In4B in P2/m
functional: PET-MAD, harmonic, on a structure that the potential relaxed and DFT didn't
lowest zone-center optical phonon frequency (MLIP, imaginary shown as negative): 4 cm⁻¹
highest zone-centre mode wavenumber from an ML force field neglecting LO/TO splitting: 1113 cm⁻¹
lowest cell-doubling zone-boundary phonon frequency (MLIP, imaginary modes shown as negative): -14 cm⁻¹
imaginary soft-mode frequency from an ML potential (most negative value, 0 if none): -14 cm⁻¹
highest phonon wavenumber calculated with a machine-learning force field: 1131 cm⁻¹

Nb6Si in C2/m
functional: a learned potential, harmonic, on a structure that the potential relaxed and DFT didn't
lowest zone-center optical phonon frequency (MLIP, imaginary shown as negative): 12 cm⁻¹
highest zone-centre mode wavenumber from an ML force field neglecting LO/TO splitting: 434 cm⁻¹
lowest cell-doubling zone-boundary phonon frequency (MLIP, imaginary modes shown as negative): 5 cm⁻¹
imaginary soft-mode frequency from an ML potential (most negative value, 0 if none): 0 cm⁻¹
highest phonon wavenumber calculated with a machine-learning force field: 434 cm⁻¹
first moment of the normalised phonon DOS from a machine-learned potential: 195 cm⁻¹

HfNb2O5 in P-1
functional: PET-MAD, harmonic, on a structure that the potential relaxed and DFT didn't
lowest zone-center optical phonon frequency (MLIP, imaginary shown as negative): 39 cm⁻¹
highest zone-centre mode wavenumber from an ML force field neglecting LO/TO splitting: 872 cm⁻¹
lowest cell-doubling zone-boundary phonon frequency (MLIP, imaginary modes shown as negative): 19 cm⁻¹
imaginary soft-mode frequency from an ML potential (most negative value, 0 if none): 0 cm⁻¹
highest phonon wavenumber calculated with a machine-learning force field: 974 cm⁻¹
first moment of the normalised phonon DOS from a machine-learned potential: 328 cm⁻¹

SnVO2 in Cmcm
functional: PET-OMat, harmonic, on a structure that the potential relaxed and DFT didn't
lowest zone-center optical phonon frequency (MLIP, imaginary shown as negative): 35 cm⁻¹
highest zone-centre mode wavenumber from an ML force field neglecting LO/TO splitting: 523 cm⁻¹
lowest cell-doubling zone-boundary phonon frequency (MLIP, imaginary modes shown as negative): 22 cm⁻¹
imaginary soft-mode frequency from an ML potential (most negative value, 0 if none): 0 cm⁻¹
highest phonon wavenumber calculated with a machine-learning force field: 527 cm⁻¹
first moment of the normalised phonon DOS from a machine-learned potential: 260 cm⁻¹

IrO(AsO4) in P212121
functional: PET-MAD, harmonic, on a structure that the potential relaxed and DFT didn't
lowest zone-center optical phonon frequency (MLIP, imaginary shown as negative): 26 cm⁻¹
highest zone-centre mode wavenumber from an ML force field neglecting LO/TO splitting: 810 cm⁻¹
lowest cell-doubling zone-boundary phonon frequency (MLIP, imaginary modes shown as negative): 35 cm⁻¹
imaginary soft-mode frequency from an ML potential (most negative value, 0 if none): 0 cm⁻¹
highest phonon wavenumber calculated with a machine-learning force field: 812 cm⁻¹
first moment of the normalised phonon DOS from a machine-learned potential: 398 cm⁻¹

SrAl3B in P4mm
functional: PET-MAD, harmonic, on a structure that the potential relaxed and DFT didn't
lowest zone-center optical phonon frequency (MLIP, imaginary shown as negative): 20 cm⁻¹
highest zone-centre mode wavenumber from an ML force field neglecting LO/TO splitting: 1066 cm⁻¹
lowest cell-doubling zone-boundary phonon frequency (MLIP, imaginary modes shown as negative): 10 cm⁻¹
imaginary soft-mode frequency from an ML potential (most negative value, 0 if none): 0 cm⁻¹
highest phonon wavenumber calculated with a machine-learning force field: 1066 cm⁻¹
first moment of the normalised phonon DOS from a machine-learned potential: 288 cm⁻¹

YCuTeS in P3m1, element: Cu
functional: a learned potential, harmonic, on a structure that the potential relaxed and DFT didn't
lowest zone-center optical phonon frequency (MLIP, imaginary shown as negative): 83 cm⁻¹
highest zone-centre mode wavenumber from an ML force field neglecting LO/TO splitting: 303 cm⁻¹
lowest cell-doubling zone-boundary phonon frequency (MLIP, imaginary modes shown as negative): 30 cm⁻¹
imaginary soft-mode frequency from an ML potential (most negative value, 0 if none): 0 cm⁻¹
highest phonon wavenumber calculated with a machine-learning force field: 329 cm⁻¹
first moment of the normalised phonon DOS from a machine-learned potential: 151 cm⁻¹

Na3Zn2P3 in Imma
functional: PET-MAD, harmonic, on a structure that the potential relaxed and DFT didn't
lowest zone-center optical phonon frequency (MLIP, imaginary shown as negative): 77 cm⁻¹
highest zone-centre mode wavenumber from an ML force field neglecting LO/TO splitting: 432 cm⁻¹
lowest cell-doubling zone-boundary phonon frequency (MLIP, imaginary modes shown as negative): 31 cm⁻¹
imaginary soft-mode frequency from an ML potential (most negative value, 0 if none): 0 cm⁻¹
highest phonon wavenumber calculated with a machine-learning force field: 435 cm⁻¹
first moment of the normalised phonon DOS from a machine-learned potential: 184 cm⁻¹

LaCu2Au4 in I4/mmm
functional: PET-MAD, harmonic, on a structure that the potential relaxed and DFT didn't
lowest zone-center optical phonon frequency (MLIP, imaginary shown as negative): 14 cm⁻¹
highest zone-centre mode wavenumber from an ML force field neglecting LO/TO splitting: 139 cm⁻¹
lowest cell-doubling zone-boundary phonon frequency (MLIP, imaginary modes shown as negative): -14 cm⁻¹
imaginary soft-mode frequency from an ML potential (most negative value, 0 if none): -14 cm⁻¹
highest phonon wavenumber calculated with a machine-learning force field: 144 cm⁻¹

SnNbF6 in C2/m
functional: PET-OMat, harmonic, on a structure that the potential relaxed and DFT didn't
lowest zone-center optical phonon frequency (MLIP, imaginary shown as negative): 36 cm⁻¹
highest zone-centre mode wavenumber from an ML force field neglecting LO/TO splitting: 492 cm⁻¹
lowest cell-doubling zone-boundary phonon frequency (MLIP, imaginary modes shown as negative): 21 cm⁻¹
imaginary soft-mode frequency from an ML potential (most negative value, 0 if none): 0 cm⁻¹
highest phonon wavenumber calculated with a machine-learning force field: 542 cm⁻¹
first moment of the normalised phonon DOS from a machine-learned potential: 237 cm⁻¹

BaFe2GeSe6 in P4212
functional: PET-OMat, harmonic, on a structure that the potential relaxed and DFT didn't
lowest zone-center optical phonon frequency (MLIP, imaginary shown as negative): -26 cm⁻¹
highest zone-centre mode wavenumber from an ML force field neglecting LO/TO splitting: 311 cm⁻¹
lowest cell-doubling zone-boundary phonon frequency (MLIP, imaginary modes shown as negative): -26 cm⁻¹
imaginary soft-mode frequency from an ML potential (most negative value, 0 if none): -26 cm⁻¹
highest phonon wavenumber calculated with a machine-learning force field: 311 cm⁻¹

AuAl5Si4 in Pmm2
functional: PET-MAD, harmonic, on a structure that the potential relaxed and DFT didn't
lowest zone-center optical phonon frequency (MLIP, imaginary shown as negative): 13 cm⁻¹
highest zone-centre mode wavenumber from an ML force field neglecting LO/TO splitting: 491 cm⁻¹
lowest cell-doubling zone-boundary phonon frequency (MLIP, imaginary modes shown as negative): 5 cm⁻¹
imaginary soft-mode frequency from an ML potential (most negative value, 0 if none): 0 cm⁻¹
highest phonon wavenumber calculated with a machine-learning force field: 491 cm⁻¹
first moment of the normalised phonon DOS from a machine-learned potential: 255 cm⁻¹